crystal, system, method, remark, outward kinetic energy left to the fragment of 1 Al and 1 Cl once it has escaped (estimated after a recoil of 5.009 eV) [eV], outward kinetic energy left to the fragment of 1 Al and 1 Cl once it has escaped (estimated after a recoil of 5.637 eV) [eV]
Cl-modified Al(100) (3.1 Cl nm⁻² added to the bare surface), "recoil ejection of AlCl from the surface, kick along the outward normal to the group fragment of 1 Al and 1 Cl as a whole, which has 1 Al-Al and 2 Al-Cl bonds to the surface and whose Al lies 1.87 Å below the highest atom, 1.27 nm² cell at 0 K", r2SCAN molecular dynamics, not checked against measurements, 0.03, 1.13